Calculated properties

r2SCAN run on monoclinic ZrSnO4 [P2/c, no. 13] finished: bulk modulus = 183 GPa
PBEsol run on face-centered cubic lanthanum finished: formation energy = 0.0 eV per atom